We ran r2SCAN+rVV10//rev-vdW-DF2 on the formation of Al(C₂H₅)* and N(CH₃)₂* from Al(N(CH₃)₂)(C₂H₅)* on the Al₃Ti(110) surface terminated by aluminum (remark: this method puts whole depositions too far uphill) and found that its reaction energy E_rxn, non-interacting separate adsorbates is 0.26 eV. When vacancy-assisted Cu migration in vanadium nitride (P6̄m2) (on the V sublattice, in a pair with one V vacancy) is calculated with DFT-r2SCAN (remark: a structure wasn't relaxed in its final electronic state), the Bader charge on Cu in the most stable configuration is 0.70 e, the magnetic moment of the copper atom in the minimum-energy configuration is 0.0 μ_B, the ground-state relaxation volume is -0.8 Å³, the closest Cu-N contact in the lowest-energy structure is 2.11 Å and the closest Cu-V contact in the lowest-energy structure is 2.59 Å. When the gas-phase reaction InCl2(NHtBu) → InCl2(NH2) + Me2C=CH2 is calculated with transition-state theory on CCSD(T)//PBE0-D3(BJ) (remark: not checked against measurements), the log10 of the high-pressure-limit rate constant in s⁻¹ at 200 °C is -16.4, the log10 of the high-pressure-limit rate constant in s⁻¹ at 300 °C is -11.2 and the log10 of the high-pressure-limit rate constant in s⁻¹ at 400 °C is -7.5. When the reaction Ru(EtCp)* + H2 → RuH* + EtCpH on methylated amorphous SiO2 (a model of SiOCH), with 2.8 Si-CH3 and 1.4 OH per nm², carrying the product of O-H* + Ru(EtCp)(dmpd) → O-Ru(EtCp)* + Hdmpd (1.45 nm² of surface per supercell) is calculated with HSE06-D3(BJ)//r2SCAN+rVV10 (remark: not checked against measurements; one patch of a glass that a learned potential made; the precursor's own reaction is doubtful; the slab may have a lower form), the overall energy change from isolated reactants to isolated products (with annealing of the surface) is 2.78 eV. We ran scalar-relativistic r2SCAN on an isolated neutral H–As atom pair (lowest-energy electronic solution found) and found that its ε_HOMO(R = 0.6 Å) is -6.88 eV, its ε_HOMO(R = 0.7 Å) is -6.65 eV, its ε_HOMO(R = 0.8 Å) is -6.50 eV, its ε_HOMO(R = 0.9 Å) is -6.40 eV, its ε_HOMO(R = 1 Å) is -6.33 eV and its ε_HOMO(R = 1.1 Å) is -6.28 eV. We ran rev-vdW-DF2 on the reaction SiHCl2* → SiCl2* + H* on Rh(111) (remark: not checked against measurements) and found that its reaction energy E_rxn, non-interacting separate adsorbates is -0.78 eV. We ran r2SCAN + T-matrix and Boltzmann transport on Br on Ge's site in diamond-cubic Ge (Fd-3m) (charge +1, no free-carrier scattering) (remark: this method missed its lab check on dopants that give free carriers; rough, as its electronic state depends on the k-points; rough, as an atom is too loosely held to be harmonic) and found that its critical defect concentration for a 10% drop in κ_L at 300 K is 4.3e+18 cm^-3 and its critical defect concentration for a 50% drop in κ_L at 300 K is 8.1e+19 cm^-3. We ran r2SCAN ΔSCF on r2SCAN+rVV10 geometries on a surface Al atom (bonded to 6 Ni and 4 Al, and to O of the adsorbate; level with the adsorbate-free surface's top heavy atom; one of 2 alike) beside reacted H2O2 (split into 2 × OH (on Al and Ni)) on bare NiAl(110) (coverage 1.08 per nm²) (remark: its lab check passed, but had no case like this; other products may be lower) and found that its binding energy offset of the aluminum 2p3/2 photoemission peak from the substrate's own peak is 0.49 eV, its initial-state part of BE(Al 2p3/2) − BE(substrate Al 2p3/2) is 0.63 eV and its final-state (screening) contribution to the Al 2p3/2 binding energy shift from the substrate line is -0.14 eV. When the reaction Ti(HCOO)4* + 4 H* (on O) → Ti vacancy holding 4 H + Ti(HCOO)4(g) at a top Ti atom (originally bonded to 5 O) on bare anatase TiO₂ (101) slab (periodic surface cell, 1.55 nm² in area) is calculated with r2SCAN+rVV10 (remark: not checked against measurements; the last uptake includes an O atom's return to its site), the desorption energy (E_des) of the etch product is 3.65 eV. When the 48 Ga atoms in amorphous In-Ga oxide (In:Ga = 1:2) (defect-free, quenched sample 1) is calculated with r2SCAN with semicore states (remark: such values missed their lab check; a learned potential made the glass), the avg. ⁷¹Ga QCC magnitude (C_Q, all sites) is 18.7 MHz, the average absolute ⁷¹Ga NQCC (C_Q) across the 18 sites bonded to 4 O atoms is 17.5 MHz, the average absolute ⁷¹Ga NQCC (C_Q) across the 27 sites bonded to 5 O atoms is 18.9 MHz and the average absolute ⁷¹Ga NQCC (C_Q) across the 3 sites bonded to 6 O atoms is 24.7 MHz. We ran DFT-r2SCAN on the fcc Cu(111) / 4 atomic planes of hcp Ru(0001) / fcc Cu(111) junction (listed from the bottom up, matched at 13:12:13 surface cells, strained by up to 1.8%, each crystal's close-packed rows turned from the last one's by 16° then 16°, the two leads aligned) (remark: an idealized interface) and found that its plane-to-plane distance from the topmost ruthenium layer to the first copper layer above it is 2.28 Å and its min. Ru-Cu bond distance (Ru to top Cu) is 2.46 Å. We ran DFT-r2SCAN on sulfur substituted for aluminum at the coincidence interface of RhAl(110) and oxygen-terminated alpha-quartz SiO₂(0001) (solute occupying an Al site 0.5 Å from the interface plane, one per 1.25 nm², surface cells matched 10:6, rotated by 0°, SiO₂ strained 0.9% and -1.1%) (remark: not checked against measurements; an idealized interface, with no sites tried inside the SiO2; the partner has distorted; a lower structure may exist) and found that its E_seg vs. substitutional solute in bulk RhAl (E_seg < 0: segregation favored) is -1.52 eV. When polar orthorhombic ZrO₂ whose cation sites are 3.12% Al and 3.12% Ga, with 1.56% of the O sites vacant to compensate (zero pressure, one Zr₃₀AlGaO₆₃ SQS) is calculated with DFT (LDA) (remark: not checked against measurements), the average high-frequency dielectric constant ε_∞ is 5.40. We ran PBE0-D3(BJ)//ωB97X-D3(BJ) on the OH⁻ + ZrCl₂ fragmentation channel in DEA to gaseous ZrCl₂(OH) (remark: not checked against measurements) and found that its thermodynamic threshold energy at 0 K is 3.97 eV. When an H atom (of a hydroxyl; nearest O at 0.979 and 2.01 Å; its O has Zn at 1.91 Å (which has 4 O), Ga at 2.13 Å (5 O), In at 2.31 Å (6 O)) at interstitial H (charge +1; as a hydroxyl; nearest metals Zn at 2.2 Å, In at 2.5 Å, In at 2.6 Å, Ga at 2.6 Å and In at 2.7 Å) in amorphous InGaZnO4 is calculated with HSE06 on r2SCAN geometries (remark: such values missed their lab check, which had only other elements; a learned potential made the glass), the electric quadrupole coupling constant C_Q of the ²H nucleus is 0.254 MHz and the asymmetry parameter of the nuclear quadrupole interaction is 0.03. When a C atom (bonded to 3 H and Pt; one of 3 alike) of intact adsorbed Pt(MeCp)Me3 on clean (100)-oriented TiN surface (adsorbed at a surface density of 0.86 × 10¹⁴ per cm²) is calculated with PBEsol ΔSCF on r2SCAN+rVV10 geometries (remark: not checked against measurements; partly dissociated, with a bond stretched by over 18%), the ΔE_B(C 1s) relative to C bound to 3 H and Pt in Pt(MeCp)Me3 vapor, vacuum-referenced by adding the adsorbate-free surface's work function is -2.51 eV.